(10-11) GB in Ru with O inserted in interstice 1 / LDA (CP2K, unrelaxed, minimal basis) / area-specific resistance: 0.4989 fΩ m²
O/Re(0001) at -1.3% strain / the mean of r2SCAN and BEEF-vdW / O adsorption energy at 1/4 ML coverage: -3.47 eV / energy of adsorption of additional oxygen from 1/4 up to 1/2 monolayer coverage: -3.33 eV / differential O adsorption energy from 1/2 to 1 ML: -2.93 eV / change in work function at a coverage of 1/4 monolayer: 0.14 eV / surface-normal vibrational wavenumber of O at 1/4 ML: 560 1/cm / surface–subsurface layer swap energy with adsorbed O: 0.00 eV/atom
sample 3 of the contact of amorphous Ti<sub>0.33</sub>(Si,Ge)0.67 on Si<sub>0.5</sub>Ge<sub>0.5</sub> with Ge replaced by As at plane 3, site 3 (3 Ge and 1 Si neighbours) / PET-MAD (a learned potential, unrelaxed) / segregation energy relative to the bulk: -0.00558 eV
insertion reaction SiF<sub>2</sub> + H<sub>3</sub>Si–F → H<sub>3</sub>Si–SiF<sub>2</sub>–F / HSE06 (PySCF) / dissociation energy of the complex back to reactants: 9.46 kJ mol⁻¹ / barrier to insertion: 46.92 kJ mol⁻¹ / overall reaction energy: -164.08 kJ mol⁻¹
oxygen on a monolayer of Pt on Ir(111), after 300 L of O2 at 600 K / r2SCAN (VASP) / differential O adsorption energy at the final coverage: -0.727 eV / mean ΔE<sub>ads</sub> per adsorbed O atom: -0.66 eV
O hopping along Si³⁺-Si³⁺-O at a Si(001)/SiO2 interface, model B (entry 1: Si-Si 2.26 Å, Si-O-Si 123°) at -5.0% strain / r2SCAN (CP2K, on a learned potential's structure) / final-state energy relative to the initial state of the hop: 6.40 eV / activation energy for migration: 6.91 eV
Σ19(331) grain boundary in Cu with S in hole 1 and S in hole 2, in a 2-fold cell / r2SCAN / segregation energy per defect: -0.92 eV / grain boundary energy per unit area: -0.143 J/m² / excess volume per unit area: 1.23 Å
Sb for Si in plane 2 (site 2, with 1 Zr and 4 Si as neighbours) at a contact of amorphous Zr0.50Si0.50 on Si, sample 2 / r2SCAN (VASP, relaxed) / segregation energy relative to the bulk: -1.04 eV / electron barrier height shift: -0.227 eV / dopant-induced volume change: 7.91 Å³